{"compound": "monoclinic In₃S₂Te₂", "space_group": "C2/m, monoclinic", "method": "HISS", "calculated E_gap [eV]": 0.00}
{"compound": "trigonal In₂Pd₂Sc", "space_group": "P3̄m1, trigonal", "method": "LDA", "calculated E_gap [eV]": 0.00}
{"compound": "triclinic Br₃ClKOV", "space_group": "P1, triclinic", "system": "-0.75% biaxial strain parallel to (001)", "method": "DSH", "calculated E_gap [eV]": 3.50}
{"compound": "tetragonal Be₂GeP₄Si", "space_group": "I4̄, tetragonal", "method": "HSE06", "calculated E_gap [eV]": 1.57}
{"compound": "monoclinic Br₂Ca₂Te", "space_group": "C2/m, monoclinic", "method": "HSE06", "calculated E_gap [eV]": 3.43}
{"compound": "rhombohedral Al₄As₂GaSb₃", "space_group": "R3m, rhombohedral", "method": "r2SCAN", "calculated E_gap [eV]": 0.25}
{"compound": "MgPbSn2Te4", "space_group": "P2/m", "method": "r2SCAN0", "calculated E_gap [eV]": 0.94}
{"compound": "orthorhombic Al₅PtTiW", "space_group": "Pmm2, orthorhombic", "method": "mBEEF", "calculated E_gap [eV]": 0.00}